Calculated properties

With r²SCANh, we obtain for spinel iron orthogermanate (r2SCAN+U relaxed structure) a computed smallest valence-to-conduction band separation at the same k-point of 1.58 eV. As measured, Fe2GeO4 (Fd-3m) has an optical gap of 2.3 eV (spinel, single crystal, approximate, optical absorption edge).
Calculations on α-Cd3P2 [P42/nmc] with HSE06+D3 yield a computed smallest valence-to-conduction band separation at the same k-point of 0.79 eV. In experiments on Cd3P2 (P42/nmc), the band gap is 0.5 eV (bulk).
With an optimally tuned hybrid with spin-orbit coupling, we obtain for defect chalcopyrite cadmium thiogallate [I-4, tetragonal] (based on the r2SCAN crystal structure) a computed smallest valence-to-conduction band separation at the same k-point of 3.81 eV. In the lab, it shows a smallest direct gap of 3.25 eV (thiogallate, 300 K, forbidden transition, optical).
With r²SCANh, we obtain for rock-salt chromium nitride [Fm-3m, cubic] (based on the r2SCAN crystal structure) a computed smallest valence-to-conduction band separation at the same k-point of 1.66 eV.